Relaxed structures from a DFT study of Mo on Si's site at the C core of the 90° Shockley partial in SiC (F-43m)

They can include metastable forms and reference structures, such as a clean host or a free molecule. Learned potentials proposed many of the starting structures, and made any amorphous part.

The defect in the dipole's cell (C288MoSi287, charge +1, net moment 1 μB), relaxed in r2SCAN:
576
Lattice="15.0888 -15.1411 0.0158 16.9147 15.1411 -0.0209 0 0 12.3218" pbc="T T T"
Si 17.453 -12.286 0.012
Si 13.833 -9.78 0.009
C 8.441 -7.872 0.015
C 13.821 -7.884 0.006
Si 15.608 -7.255 0.007
C 15.649 -5.363 0.006
C 20.93 -5.385 0.009
Si 22.704 -4.805 0.028
Si 6.599 -4.688 0.011
Si 17.437 -4.735 0.005
C 22.767 -2.914 0.04
C 27.845 -2.933 0.014
C 6.523 -2.8 0.006
C 12.2 -2.823 0.001
C 17.55 -2.843 0.002
Si 2.871 -2.193 0.011
Si 14.039 -2.198 0.003
C 2.608 -0.307 0.032
C 14.301 -0.315 0.004
Si 0.804 0.322 0.004
Si 6.047 0.361 0.018
C 27.236 2.147 -0.002
C 16.279 2.211 -0.001
Si 18.075 2.847 -0.004
Si 12.823 2.894 0.001
C 18.152 4.736 0.001
C 23.536 4.719 0.031
C 12.867 4.759 0.006
Si 25.348 5.348 0.006
Si 14.628 5.373 0.003
Si 19.944 5.364 0.004
C 9.339 7.234 -0.002
C 14.636 7.25 0.006
C 19.964 7.259 0.001
Si 11.104 7.837 0.02
Si 16.399 7.887 0
Si 21.751 7.9 0.006
C 11.083 9.701 0.047
C 16.361 9.773 -0.004
C 21.728 9.797 -0.004
Si 12.83 10.338 0.008
Si 18.125 10.411 -0.007
C 18.026 12.299 -0.015
Si 14.467 12.902 -0.016
Si 10.915 0.497 0.139
Si 23.497 2.817 0.086
Si 24.538 -2.359 0.178
C 25.122 -0.548 0.738
Si 8.813 0.502 1.167
C 9.412 -2.73 1.449
C 26.621 -0.521 1.376
C 13.04 -12.938 1.543
Si 14.808 -12.296 1.549
C 14.733 -10.408 1.548
C 20.027 -10.369 1.531
Si 16.503 -9.773 1.548
C 11.129 -7.885 1.546
C 16.49 -7.886 1.546
C 21.775 -7.887 1.539
Si 12.931 -7.252 1.548
Si 18.261 -7.254 1.545
C 12.969 -5.352 1.548
C 18.295 -5.37 1.545
C 7.549 -5.291 1.547
Si 20.068 -4.759 1.549
Si 9.369 -4.657 1.508
Si 14.775 -4.73 1.547
C 20.156 -2.871 1.543
C 14.885 -2.837 1.548
Si 11.341 -2.151 1.527
Si 16.702 -2.205 1.541
C 22.181 -0.387 1.498
C 16.943 -0.318 1.527
Si 18.761 0.315 1.506
Si 30.164 0.309 1.511
C 3.255 2.229 1.533
C 13.648 2.216 1.542
C 18.955 2.203 1.531
C 8.447 2.315 1.466
Si 15.423 2.848 1.541
Si 20.778 2.817 1.543
Si 4.979 2.902 1.517
Si 10.199 2.941 1.526
C 15.495 4.734 1.543
C 20.841 4.718 1.543
C 26.238 4.67 1.537
C 10.219 4.79 1.539
Si 6.694 5.396 1.508
Si 11.988 5.372 1.545
Si 17.271 5.37 1.541
C 17.289 7.26 1.541
C 22.662 7.267 1.55
Si 13.748 7.864 1.548
Si 19.067 7.896 1.54
C 19.038 9.791 1.535
Si 15.462 10.391 1.537
Si 20.818 10.437 1.535
C 15.368 12.278 1.525
Si 17.107 12.93 1.523
C 16.877 14.821 1.516
Si 11.13 -9.8 1.551
Si 23.546 -7.305 1.553
Si 7.543 -7.22 1.559
C 23.546 -5.456 1.563
Si 25.297 -4.861 1.628
C 3.821 -2.809 1.555
Si 26.986 -2.357 1.575
Si 21.928 -2.282 1.563
Si 5.608 -2.141 1.568
C 5.331 -0.256 1.613
C 11.76 -0.301 1.59
Si 3.475 0.344 1.564
Si 13.504 0.326 1.56
C 24.375 2.11 1.639
Si 26.265 2.736 1.554
Si 22.642 5.353 1.573
C 11.989 7.235 1.557
C 13.715 9.74 1.551
C 25.28 -3.018 1.724
Si 23.919 0.221 1.909
C 9.093 -0.277 2.895
Si 8.602 -2.102 3.022
C 29.286 -0.34 3.02
Si 21.337 0.27 3.027
Si 27.425 0.255 2.982
Si 7.575 2.943 3.015
C 7.577 4.798 3.043
C 15.707 -12.927 3.088
Si 17.46 -12.287 3.092
C 12.047 -10.422 3.087
C 17.391 -10.403 3.087
Si 13.833 -9.781 3.087
Si 19.147 -9.763 3.082
C 8.44 -7.879 3.094
C 13.823 -7.887 3.086
C 19.131 -7.89 3.084
Si 15.608 -7.257 3.086
Si 20.895 -7.279 3.082
Si 10.237 -7.226 3.083
C 15.648 -5.367 3.085
C 20.906 -5.419 3.087
C 10.258 -5.3 3.07
Si 22.672 -4.854 3.095
Si 12.083 -4.703 3.087
Si 17.433 -4.737 3.085
Si 6.651 -4.63 3.093
C 22.682 -3.024 3.093
C 27.861 -2.921 3.114
C 12.169 -2.806 3.097
C 17.539 -2.848 3.082
C 6.645 -2.665 3.092
Si 2.864 -2.195 3.088
Si 14.028 -2.192 3.091
Si 19.327 -2.226 3.08
C 2.617 -0.305 3.087
C 14.302 -0.31 3.113
C 19.55 -0.335 3.06
Si 0.816 0.323 3.071
Si 10.867 0.344 3.093
Si 16.106 0.323 3.088
C 11.015 2.233 3.061
C 16.284 2.21 3.08
C 21.654 2.159 3.094
C 27.239 2.159 3.062
C 5.819 2.35 3.069
Si 12.789 2.849 3.077
Si 18.079 2.844 3.076
Si 29.03 2.821 3.06
C 12.846 4.729 3.084
C 18.156 4.737 3.079
C 23.541 4.688 3.123
Si 25.349 5.336 3.085
Si 9.341 5.391 3.075
Si 14.617 5.358 3.083
Si 19.949 5.367 3.083
C 9.339 7.245 3.084
C 14.629 7.239 3.086
C 19.973 7.271 3.079
Si 11.109 7.833 3.103
Si 16.394 7.881 3.081
Si 21.766 7.918 3.084
C 11.097 9.686 3.131
C 16.359 9.769 3.077
C 21.759 9.837 3.075
Si 12.834 10.342 3.1
Si 18.122 10.409 3.073
C 18.022 12.298 3.065
Si 14.473 12.91 3.062
Si 6.01 0.5 3.216
Si 23.525 2.766 3.181
Si 24.363 -2.357 3.267
C 23.838 -0.518 3.749
Si 8.104 0.508 4.251
C 22.305 -0.503 4.411
C 13.033 -12.939 4.623
Si 14.805 -12.3 4.628
C 14.731 -10.41 4.628
C 20.026 -10.365 4.631
Si 11.149 -9.777 4.628
Si 16.502 -9.775 4.628
C 11.139 -7.871 4.622
C 16.488 -7.888 4.627
C 21.777 -7.884 4.622
Si 18.258 -7.257 4.624
Si 23.547 -7.292 4.638
Si 7.542 -7.224 4.634
Si 12.936 -7.247 4.625
C 12.974 -5.352 4.622
C 18.289 -5.377 4.625
C 23.547 -5.434 4.646
C 7.549 -5.296 4.632
Si 20.061 -4.771 4.624
Si 9.366 -4.659 4.623
Si 14.778 -4.73 4.625
C 20.139 -2.894 4.623
C 3.803 -2.826 4.623
C 14.89 -2.842 4.625
C 9.404 -2.733 4.62
Si 21.907 -2.333 4.613
Si 26.968 -2.282 4.634
Si 16.701 -2.206 4.623
Si 5.572 -2.141 4.629
C 26.743 -0.386 4.554
C 16.944 -0.319 4.623
Si 3.412 0.336 4.647
Si 18.741 0.317 4.606
Si 30.157 0.308 4.576
C 3.248 2.229 4.622
C 13.637 2.217 4.622
C 18.947 2.206 4.617
C 8.436 2.318 4.55
Si 15.421 2.844 4.619
Si 20.767 2.827 4.618
Si 26.338 2.812 4.632
Si 4.974 2.908 4.621
Si 10.192 2.895 4.599
C 15.492 4.731 4.622
C 20.835 4.726 4.623
C 26.277 4.715 4.618
C 10.214 4.761 4.61
Si 6.696 5.395 4.594
Si 11.983 5.36 4.626
Si 17.27 5.366 4.62
Si 22.641 5.353 4.642
C 11.989 7.225 4.638
C 17.287 7.256 4.62
C 22.66 7.268 4.626
Si 13.749 7.857 4.628
Si 19.065 7.892 4.619
C 13.721 9.731 4.631
C 19.034 9.784 4.613
Si 15.464 10.392 4.618
Si 20.811 10.43 4.613
C 15.373 12.283 4.606
Si 17.111 12.932 4.604
C 16.887 14.824 4.587
Si 25.305 -4.839 4.681
C 25.285 -2.984 4.734
Si 11.299 -2.154 4.652
C 5.158 -0.281 4.683
C 11.581 -0.271 4.696
Si 13.441 0.337 4.65
C 24.556 2.144 4.729
Si 25.002 0.258 4.942
C 7.823 -0.284 5.962
Si 21.505 0.266 6.042
Si 8.319 -2.136 6.093
C 19.639 -0.337 6.105
C 29.358 -0.342 6.13
Si 27.57 0.262 6.087
C 21.685 2.165 6.132
C 5.87 2.256 6.145
Si 7.585 2.93 6.103
C 7.576 4.786 6.129
Si 9.342 5.379 6.148
C 18.028 12.3 6.149
Si 14.474 12.904 6.145
C 15.702 -12.927 6.172
Si 17.454 -12.285 6.173
C 12.05 -10.413 6.17
C 17.391 -10.398 6.169
Si 13.835 -9.777 6.17
Si 19.145 -9.745 6.164
C 8.441 -7.874 6.175
C 13.823 -7.883 6.167
C 19.136 -7.871 6.164
Si 15.608 -7.255 6.167
Si 20.905 -7.26 6.162
Si 10.242 -7.235 6.163
C 15.648 -5.364 6.167
C 20.929 -5.384 6.168
C 10.274 -5.325 6.151
Si 22.701 -4.795 6.183
Si 6.599 -4.688 6.17
Si 12.094 -4.714 6.163
Si 17.434 -4.736 6.165
C 22.758 -2.904 6.184
C 27.851 -2.925 6.168
C 6.523 -2.8 6.167
C 12.2 -2.823 6.163
C 17.544 -2.845 6.164
Si 2.872 -2.192 6.173
Si 14.04 -2.198 6.166
Si 19.339 -2.222 6.154
C 2.609 -0.307 6.196
C 14.303 -0.316 6.168
Si 0.804 0.322 6.169
Si 16.101 0.322 6.158
Si 6.047 0.361 6.179
C 16.279 2.21 6.161
C 27.262 2.158 6.164
C 11.071 2.342 6.154
Si 18.075 2.845 6.156
Si 23.535 2.775 6.202
Si 29.041 2.832 6.153
Si 12.823 2.893 6.162
C 18.151 4.735 6.161
C 23.543 4.696 6.179
C 12.867 4.758 6.167
Si 25.349 5.342 6.159
Si 14.628 5.373 6.165
Si 19.943 5.364 6.161
C 9.34 7.235 6.158
C 14.637 7.249 6.168
C 19.963 7.26 6.16
Si 11.106 7.837 6.177
Si 16.399 7.887 6.162
Si 21.75 7.902 6.161
C 11.087 9.699 6.201
C 16.363 9.774 6.159
C 21.727 9.799 6.154
Si 12.832 10.344 6.166
Si 18.126 10.412 6.155
Si 24.528 -2.336 6.315
Si 10.916 0.497 6.3
C 25.068 -0.512 6.734
Si 8.813 0.502 7.327
C 26.582 -0.504 7.475
C 9.412 -2.73 7.61
C 22.18 -0.371 7.644
C 8.447 2.315 7.627
C 13.044 -12.937 7.709
Si 14.81 -12.296 7.712
C 14.734 -10.407 7.71
C 20.027 -10.369 7.692
Si 11.131 -9.798 7.71
Si 16.504 -9.772 7.709
C 11.13 -7.883 7.707
C 16.491 -7.885 7.707
C 21.774 -7.886 7.7
Si 12.931 -7.251 7.708
Si 18.261 -7.253 7.705
Si 23.545 -7.304 7.711
Si 7.543 -7.218 7.715
C 23.544 -5.453 7.719
C 12.97 -5.351 7.709
C 18.295 -5.369 7.705
C 7.55 -5.29 7.707
Si 20.069 -4.757 7.706
Si 9.369 -4.655 7.668
Si 14.777 -4.729 7.709
C 20.158 -2.868 7.701
C 3.821 -2.809 7.717
C 14.888 -2.836 7.712
Si 21.929 -2.274 7.71
Si 26.974 -2.342 7.711
Si 11.342 -2.151 7.689
Si 16.706 -2.204 7.705
Si 5.608 -2.141 7.729
C 16.955 -0.318 7.696
Si 3.476 0.344 7.727
Si 13.504 0.326 7.722
Si 18.781 0.313 7.667
Si 30.16 0.311 7.679
C 3.255 2.229 7.695
C 13.649 2.217 7.703
C 18.961 2.202 7.69
Si 26.266 2.74 7.702
Si 15.424 2.848 7.703
Si 20.783 2.819 7.683
Si 4.979 2.902 7.678
Si 10.199 2.941 7.686
C 15.495 4.734 7.704
C 20.842 4.72 7.698
C 26.239 4.674 7.696
C 10.219 4.79 7.7
Si 6.694 5.397 7.669
Si 11.988 5.372 7.706
Si 17.272 5.37 7.701
Si 22.642 5.36 7.708
C 11.989 7.235 7.717
C 17.289 7.26 7.702
C 22.662 7.272 7.701
Si 13.748 7.865 7.708
Si 19.068 7.896 7.7
C 13.715 9.742 7.71
C 19.039 9.791 7.697
Si 15.462 10.392 7.699
Si 20.818 10.438 7.695
C 15.367 12.279 7.688
Si 17.106 12.931 7.687
C 16.875 14.821 7.685
Si 25.299 -4.866 7.773
C 25.278 -3.024 7.846
C 5.331 -0.256 7.775
C 11.761 -0.3 7.752
C 24.372 2.127 7.796
Si 23.937 0.258 7.938
C 9.093 -0.277 9.056
Si 27.357 0.25 9.134
C 12.044 -10.423 9.248
C 17.391 -10.403 9.249
Si 13.832 -9.782 9.248
Si 19.147 -9.763 9.243
C 13.823 -7.887 9.247
C 19.13 -7.89 9.245
Si 15.609 -7.256 9.247
Si 20.894 -7.28 9.242
Si 10.238 -7.223 9.243
C 15.652 -5.365 9.247
C 20.904 -5.42 9.247
C 10.259 -5.298 9.231
Si 12.085 -4.702 9.248
Si 17.438 -4.734 9.246
C 22.681 -3.027 9.249
C 17.552 -2.844 9.246
Si 19.345 -2.222 9.243
Si 8.603 -2.102 9.183
C 2.616 -0.306 9.25
C 19.594 -0.33 9.234
C 29.251 -0.34 9.183
Si 0.815 0.323 9.235
Si 16.111 0.324 9.25
Si 21.388 0.297 9.185
C 11.015 2.234 9.222
C 16.287 2.212 9.24
C 27.226 2.158 9.222
C 5.819 2.35 9.23
Si 18.083 2.845 9.234
Si 29.027 2.817 9.22
Si 7.575 2.943 9.176
Si 12.789 2.85 9.238
C 12.846 4.73 9.245
C 18.158 4.737 9.239
C 7.577 4.798 9.204
Si 25.346 5.348 9.236
Si 9.341 5.391 9.235
Si 14.617 5.359 9.243
Si 19.951 5.368 9.239
C 9.337 7.245 9.244
C 14.629 7.24 9.246
C 19.975 7.271 9.239
Si 16.394 7.881 9.242
Si 21.767 7.919 9.241
C 16.358 9.769 9.239
C 21.76 9.837 9.235
Si 18.122 10.408 9.235
C 18.021 12.297 9.227
Si 14.461 12.912 9.22
C 15.708 -12.927 9.251
Si 17.46 -12.287 9.254
C 8.441 -7.872 9.254
Si 22.668 -4.862 9.253
Si 6.652 -4.629 9.253
C 27.846 -2.916 9.263
C 12.17 -2.805 9.258
C 6.645 -2.665 9.253
Si 2.863 -2.195 9.251
Si 14.031 -2.191 9.253
C 14.305 -0.308 9.274
Si 10.866 0.345 9.253
C 21.655 2.18 9.253
Si 23.491 2.831 9.288
C 23.53 4.727 9.263
Si 11.108 7.833 9.262
C 11.091 9.687 9.287
Si 12.828 10.344 9.254
Si 24.387 -2.425 9.376
Si 6.011 0.5 9.377
C 23.927 -0.593 9.698
Si 8.104 0.508 10.412
C 22.42 -0.482 10.594
C 26.67 -0.425 10.727
Si 30.138 0.307 10.735
C 8.436 2.318 10.711
C 16.876 14.824 10.747
C 13.027 -12.94 10.783
Si 14.803 -12.301 10.789
C 14.729 -10.41 10.789
C 20.026 -10.366 10.792
Si 11.15 -9.774 10.788
Si 16.501 -9.775 10.789
C 11.138 -7.87 10.783
C 16.489 -7.887 10.788
C 21.776 -7.885 10.783
Si 18.26 -7.255 10.785
Si 23.545 -7.296 10.799
Si 7.542 -7.22 10.795
Si 12.937 -7.246 10.786
C 12.975 -5.351 10.783
C 18.295 -5.372 10.787
C 23.543 -5.439 10.807
C 7.549 -5.294 10.793
Si 25.302 -4.853 10.843
Si 20.07 -4.766 10.787
Si 9.366 -4.658 10.784
Si 14.78 -4.729 10.786
C 20.165 -2.88 10.788
C 3.804 -2.828 10.784
C 14.894 -2.84 10.786
C 9.405 -2.732 10.781
Si 21.949 -2.337 10.79
Si 26.963 -2.303 10.798
Si 11.299 -2.153 10.813
Si 16.707 -2.204 10.784
Si 5.573 -2.142 10.79
C 5.159 -0.281 10.844
C 16.954 -0.317 10.784
Si 3.414 0.336 10.808
Si 13.44 0.338 10.809
Si 18.754 0.321 10.767
C 3.249 2.229 10.784
C 13.637 2.219 10.782
C 18.949 2.21 10.778
C 24.474 2.297 10.848
Si 15.421 2.846 10.779
Si 20.762 2.837 10.779
Si 26.347 2.828 10.781
Si 4.975 2.907 10.782
Si 10.192 2.896 10.76
C 15.493 4.732 10.783
C 20.836 4.731 10.786
C 26.269 4.724 10.778
C 10.214 4.762 10.77
Si 6.696 5.394 10.755
Si 11.983 5.362 10.787
Si 17.271 5.367 10.78
Si 22.636 5.367 10.8
C 11.987 7.227 10.799
C 17.288 7.256 10.781
C 22.661 7.274 10.788
Si 13.747 7.859 10.788
Si 19.066 7.891 10.78
C 13.716 9.734 10.789
C 19.035 9.783 10.774
Si 15.461 10.392 10.777
Si 20.812 10.428 10.774
C 15.365 12.283 10.765
Si 17.106 12.932 10.764
C 25.275 -2.994 10.891
C 11.58 -0.27 10.856
Mo 24.723 0.343 11.191
C 7.823 -0.284 12.123
Si 21.509 0.279 12.249
C 15.702 -12.927 12.331
C 12.044 -10.419 12.33
C 17.39 -10.398 12.33
Si 19.145 -9.746 12.324
C 19.136 -7.871 12.326
Si 20.905 -7.261 12.324
Si 10.242 -7.234 12.325
C 10.274 -5.325 12.312
Si 12.094 -4.714 12.324
Si 19.347 -2.221 12.318
Si 8.319 -2.136 12.254
C 19.649 -0.333 12.268
C 29.336 -0.343 12.285
Si 27.524 0.24 12.26
Si 16.098 0.323 12.314
C 21.674 2.172 12.301
C 5.87 2.255 12.306
C 11.071 2.342 12.315
Si 29.034 2.824 12.312
Si 7.585 2.93 12.264
C 7.576 4.786 12.29
Si 9.342 5.378 12.31
